Calculations on Ag4AuIn [No. 65] with DFT (r2SCAN) yield a (ρλ)_max (worst transport axis) of 11.9 ×10⁻¹⁶ Ω m². Calculations on Sc3IrAg2 [Cmmm] with DFT (r2SCAN) yield a (ρλ)_max (worst transport axis) of 16.0 ×10⁻¹⁶ Ω m². With DFT (r2SCAN), we obtain for Ca3AuIn3Si2 [P-62m] a (ρλ)_max (worst transport axis) of 46.5 ×10⁻¹⁶ Ω m². With DFT (r2SCAN), we obtain for Co4Zn5 [No. 139] a (ρλ)_max (worst transport axis) of 11.7 ×10⁻¹⁶ Ω m² and a charge-current spin polarization Pj of 85 %.